{"compound": "clean monoclinic HfO2(-111) surface", "system": "Hf atom (bonded to 3 N and 5 C, and to 2 O of the surface) of intact adsorbed HfCp(NMe2)3, surface coverage 0.76 nm⁻²", "method": "HSE06 ΔSCF on r2SCAN+rVV10 geometries", "remark": "its lab check passed, but had no case like this; less sure for a transition metal in a compound", "core-level Hf 4f7/2 binding-energy shift (relative to the substrate's own line) [eV]": -0.42}
{"compound": "dissociation of adsorbed CHCHCCH into adsorbed CHCHCC and H on Cu(111)", "method": "RPBE//rev-vdW-DF2", "activation barrier from the adsorbed reactant [eV]": 1.36}
{"compound": "the reaction CH3CH(C)NC(CH3)O* → CH3C(O)N* + CH3CHC* on Co(0001)", "method": "harmonic transition-state theory on rev-vdW-DF2", "remark": "this method missed its lab check on barriers", "log10 of the forward rate constant in s⁻¹ (200 °C)": 5.4, "log10 of the forward rate constant in s⁻¹ (300 °C)": 6.7, "log10 of the forward rate constant in s⁻¹ (400 °C)": 7.7, "log10 of the backward rate constant in s⁻¹ (300 °C, per site at unit coverages)": 2.3}
{"compound": "diamond cubic Si", "space_group": "Fd-3m", "system": "Zn on Si's site, charge 0, spin 1, about C3v symmetry, nucleus: Si with 1 Zn at 2.34 Å and 3 Si at 2.34 Å, 2.34 Å from the atom with the most spin", "method": "PBEsol on HSE06 geometries", "remark": "the ground state is unsure; sensitive to the k-mesh; rough, as it's sensitive to the k-mesh; the isotropic part lacks core polarization", "isotropic ²⁹Si hyperfine coupling a [MHz]": 5.59, "axial ²⁹Si hyperfine coupling b (A∥ = a + 2b) [MHz]": 0.69}
{"compound": "the gas-phase dissociation CH2CHO⁺ (rearranged) → C2H3⁺ + O", "system": "parent molecule: vinoxy radical", "method": "ωB97M-V//ωB97X-D3(BJ)", "remark": "not checked against measurements", "dissociation energy at 0 K [eV]": 4.92}
{"compound": "gas-phase reaction HfCp(NMe2)3 → HfCpH(NMe2)2 + MeN=CH2", "method": "ωB97M(2)//PBE0-D3(BJ)", "remark": "not checked against measurements", "activation enthalpy at 298 K (one step) [kJ/mol]": 186.8}
{"compound": "SiH2N(CH3)2* -> SiHN(CH3)2* + H* on PtSi(011) with Si termination, in the b < a < c setting", "method": "RPBE//rev-vdW-DF2", "activation barrier from the adsorbed reactant [eV]": 0.97}
{"compound": "surface decomposition of C2H4* to CH2CH* + H* on the Al termination of Al3Ti(110)", "method": "harmonic transition-state theory on RPBE//rev-vdW-DF2", "remark": "the reactant is unbound in this method, so this means little", "log10 of the forward rate constant in s⁻¹ (200 °C)": 5.5, "log10 of the forward rate constant in s⁻¹ (300 °C)": 6.8, "log10 of the forward rate constant in s⁻¹ (400 °C)": 7.8}
{"compound": "free-standing (0001) film of 4 cation layers cut from layered hexagonal (P63/mmc) AlN", "system": "indices based on a 3.3 × 3.3 × 4.1 Å unit cell, bare surfaces", "method": "r2SCAN+rVV10", "remark": "this method missed its lab check", "change from the bulk in the spacing between cation layers 1 and 2 (counted from the surface, mean of both faces) [%]": -3.0, "change from the bulk in the spacing between cation layers 2 and 3 (counted from the surface, mean of both faces) [%]": 1.1}
{"compound": "Ru_Zr substitutional defect in amorphous Zr41Si11N48", "system": "site-averaged", "method": "RPBE on r2SCAN geometries", "remark": "not checked against measurements; a learned potential made the glass; some hops don't start from their lowest state; some hops end in hardly any well; sites were chosen for an easy hop of the host's atom", "barrier to hop into a neighbouring Zr vacancy [eV]": 1.38}
{"compound": "Ca/Ti co-substituted wurtzite AlN with cation-site fractions of 16.7% Ca and 16.7% Ti", "system": "(0001) film, biaxial strain ε = -1%, one Al32Ca8Ti8N48 quasirandom cell, no domain walls", "method": "r2SCAN+rVV10", "remark": "this method missed its lab check", "piezoelectric constant d33,f of a clamped film (along its normal) [pm/V]": 4.97}
{"compound": "MeOH adsorbed on fluorinated α-Al2O3(0001), with 15.3 bridging F per nm²", "system": "molecularly adsorbed at 0.73 per nm²", "method": "r2SCAN+rVV10", "net Bader charge on the adsorbate [e]": 0.02, "vacuum level shift on adsorption [eV]": -0.28}
{"compound": "fluorine incorporated in place of oxygen in an amorphous oxide of In, Ga and Zn in the atomic ratio 3:1:1", "system": "site: O, original neighbors: Zn 1.96 Å, Zn 2.06 Å, In 2.08 Å, Zn 2.14 Å, Fermi level: CBM, reference states: ½F2 and ½O2", "method": "HSE06 (relaxed in HSE06)", "remark": "a learned potential made the glass; not checked against measurements; one site in one model", "formation energy (charge +1) [eV]": -1.46}
{"compound": "ZrN", "space_group": "Fm-3m, no. 225", "method": "PBEsol on rescaled r2SCAN geometries", "remark": "not checked against measurements", "bulk ballistic conductance per area at 300 K (along [100]) [×10¹⁵ S/m²]": 1.06}
{"compound": "Cl-covered Ge(111)", "system": "reaction SiH3(g) + Cl* → SiH3Cl(g) (abstraction by a radical) at a surface Ge atom, 1.25 nm² cell", "method": "HSE06-D3(BJ)//r2SCAN+rVV10 with a CCSD(T) cluster correction", "remark": "r2SCAN+rVV10 missed its lab check on barriers", "activation barrier (from the adsorbed state) [eV]": 0.24, "transition-state energy (relative to the separated reactants) [eV]": 0.06}
{"compound": "BaZnSi", "space_group": "P6_3/mmc, no. 194", "system": "r2SCAN lattice parameters and atomic positions", "method": "LAK + Boltzmann transport with a constant mean free path", "remark": "not checked against measurements", "transverse orbital magnetoresistance Δρ/ρ (averaged over three axes, with field times mean free path at 100 T nm) [%]": 1.6, "transverse orbital magnetoresistance Δρ/ρ (averaged over three axes, with field times mean free path at 1000 T nm) [%]": 73, "longitudinal orbital magnetoresistance Δρ/ρ (averaged over three axes, with field times mean free path at 100 T nm) [%]": 0.13, "longitudinal orbital magnetoresistance Δρ/ρ (averaged over three axes, with field times mean free path at 1000 T nm) [%]": 3.5}
{"compound": "β-phase Si3N4 (0001) surface with areal densities of 6.0 NH2/nm² and 6.0 NH/nm²", "system": "band of the antisymmetric C-H stretch of CH3 bonded to N (the higher in wavenumber of 2 such; 3 modes per cell) at the reacting site after the step N-H* + Hf(NMe2)4 → N-Hf(NMe2)3* + HNMe2, in-plane cell area of 1.5 nm²", "method": "PBEsol", "remark": "such values missed their lab check in r2SCAN+rVV10; the product may have lower forms", "harmonic wavenumber (intensity-weighted mean) [cm-1]": 2999}
{"compound": "amorphous In-Ga-Zn oxide (In:Ga:Zn = 1:1:4)", "system": "O atom (bonded to 1 In, 1 Ga and 2 Zn at 1.94 to 2.11 Å), defect-free, quenched sample 1", "method": "HSE06 on r2SCAN geometries", "remark": "such values missed their lab check; a learned potential made the glass", "quadrupole coupling C_Q of ¹⁷O [MHz]": 2.61}
{"compound": "amorphous In-Ga-Zn oxide (In:Ga:Zn = 4:2:3)", "system": "In atom (bonded to 5 O; to 6 O without the defect; 3.10 Å from the defect) at an O vacancy holding two H (charge 0; as two H on metals; the missing O was bonded to 4 In; nearest metals In at 2.1 Å, In at 2.2 Å, In at 2.6 Å, In at 2.6 Å and In at 3.3 Å)", "method": "r2SCAN", "remark": "not checked against measurements; a learned potential made the glass; with the core hole its sign may differ", "initial-state In 1s binding-energy shift (relative to its element's mean in the defect-free film) [eV]": -0.10, "initial-state In 1s binding-energy shift (relative to the same atom without the defect) [eV]": -0.17}
{"compound": "aqueous oxidation of the Si-Si bond of SiH2-SiH2 in the ring SiH2(SiH2)3 (a cluster model of amorphous silicon) by HO2⁻", "system": "3 additional explicit water molecules, 1 M etchant, stepwise oxidation, alternative to the lowest pathway found", "method": "ωB97M-V/SMD//B3LYP-D4", "remark": "this method missed its lab check", "Gibbs energy barrier at 25 °C (largest rise from the reactants or any minimum reached first) [kJ/mol]": 43.6}
{"compound": "bare (110)-oriented Mo", "system": "band of the symmetric C-H stretch of CH3 bonded to C (one mode per cell) at the reacting site after the step EtSH → SEt* + H* (EtSH dissociates at a bond to H), in-plane cell area of 1.1 nm²", "method": "rev-vdW-DF2", "remark": "not checked against measurements; the product may have lower forms", "infrared intensity (per cell, field normal to the surface) [km/mol]": 4.9}
{"compound": "Cd3In", "space_group": "Pm-3m, no. 221", "system": "orientation-averaged, single crystal, diffuse surface scattering (p = 0)", "method": "PBEsol + a Boltzmann size-effect model", "remark": "not checked against measurements; its bulk resistivity comes from a calculation that missed its lab check; the lattice has imaginary phonons at 295 K in one or more functionals", "thin-film resistivity at 295 K (5 nm thick) [μΩ cm]": 15.5, "thin-film resistivity at 295 K (10 nm thick) [μΩ cm]": 11.8, "thin-film resistivity at 295 K (20 nm thick) [μΩ cm]": 9.76, "thin-film resistivity at 295 K (50 nm thick) [μΩ cm]": 8.57}
{"compound": "aqueous cleavage of the Si-O bond of Si(OSi(OH)3)F2-OSi(OH)3 (a cluster model of SiO2) by water", "system": "associative route in pure H₂O, 3 explicit waters in addition to the reactants", "method": "LC-ωPBE-D3(BJ)/SMD//B3LYP-D4", "remark": "this method missed its lab check", "Gibbs energy of the reactant complex relative to the separated reactants (25 °C) [kJ/mol]": -1.2, "Gibbs energy of the first transition state relative to the separated reactants (Si-O forms, 25 °C) [kJ/mol]": 22.3, "Gibbs energy of the first intermediate relative to the separated reactants (adduct, 25 °C) [kJ/mol]": 21.0, "Gibbs energy of the second intermediate relative to the separated reactants (adduct, 25 °C) [kJ/mol]": 28.0, "Gibbs energy of the third transition state relative to the separated reactants (Si-O breaks and H transfer, 25 °C) [kJ/mol]": 36.8, "Gibbs energy of the product complex relative to the separated reactants (25 °C) [kJ/mol]": 10.5}
{"compound": "amorphous SiO2 slab terminated by 4.1 F per nm²", "system": "reaction BuSH → SBu* + H* (by S-H scission, opening one of the surface's Si-O bonds; BuSH = butanethiol), A = 1.45 nm² per cell", "method": "r2SCAN+rVV10", "remark": "not checked against measurements; one patch of a glass that a learned potential made; the slab has a lower form", "reaction energy (from the separated reactants to the adsorbed products) [eV]": -0.22}